DFT results

With r2SCAN on HSE06 geometries, we obtain for interstitial W in α-Al2O3 in R-3c (charge +1, spin 1/2, about Ci symmetry, nucleus: Al with 6 O at 1.83 to 1.98 Å, 3.68 Å from the atom with the most spin, mean of 2 alike) (remark: the isotropic part lacks core polarization) a ²⁷Al Fermi contact coupling A_iso of 10.5 MHz and a ²⁷Al dipolar hyperfine coupling b (A∥ = a_iso + 2b) of 0.85 MHz.